{"compound": "RuPtZnAl", "space_group": "F-43m", "system": "(110) surface, 4.2 Å film", "method": "rev-vdW-DF2", "density of states within about 0.2 eV of the Fermi level [states/eV per atom]": 0.972}
{"compound": "CrPd4", "space_group": "I4/m", "system": "(001) surface, 7.7 Å film", "method": "HSE06", "remark": "not the ground state", "density of states within about 0.2 eV of the Fermi level [states/eV per atom]": 0.385, "spin polarisation near the Fermi level [%]": 52.84, "largest spin moment on one atom [μB]": 3.828}
{"compound": "CaAuInGa", "space_group": "Cmc21", "system": "(110) surface, 8.3 Å film", "method": "LDA", "remark": "doubtful", "density of states within about 0.2 eV of the Fermi level [states/eV per atom]": 0.446}
{"compound": "Sc4InGaN2", "space_group": "P-6m2", "system": "(11-20) surface, 6.4 Å film", "method": "HSE06", "density of states within about 0.2 eV of the Fermi level [states/eV per atom]": 0.461}
{"compound": "NiRuY2", "space_group": "Fm-3m, cubic", "method": "PBEsol", "density of states within about 0.2 eV of the Fermi level [states/eV per atom]": 0.563, "mean Fermi velocity [10⁵ m/s]": 4.015}
{"compound": "PdIr2Fe(11-20)", "space_group": "R3m, rhombohedral", "system": "8.1 Å film", "method": "SOGGA", "density of states within about 0.2 eV of the Fermi level [states/eV per atom]": 1.126, "spin polarisation near the Fermi level [%]": 18.09, "largest spin moment on one atom [μB]": 2.858}
{"compound": "AgAu3(100)", "space_group": "I4/mmm, tetragonal", "system": "4.1 Å film", "method": "PBEsol", "density of states within about 0.2 eV of the Fermi level [states/eV per atom]": 0.309}
{"compound": "Cu2Ta(11-20)", "space_group": "P6/mmm, hexagonal", "system": "4.2 Å film", "method": "PBEsol", "density of states within about 0.2 eV of the Fermi level [states/eV per atom]": 1.161}